First-principles data

Within learned potential, on a structure that it relaxed and DFT didn't, the (110) surface of ScPd (space group Pm-3m) is found to have an adsorption energy of O by a learned potential, on a structure that it relaxed and DFT didn't of -2.31 eV, an adsorption energy of OH by a learned potential, on a structure that it relaxed and DFT didn't of -2.16 eV and an adsorption energy of O less that of OH by a learned potential, on a structure that it relaxed and DFT didn't of -0.15 eV.
Within learned potential, on a structure that it relaxed and DFT didn't, the (201) surface of Ce2(CN2)NCl (space group Cmmm) (slab: large) is found to have an adsorption energy of O by a learned potential, on a structure that it relaxed and DFT didn't of -0.349 eV.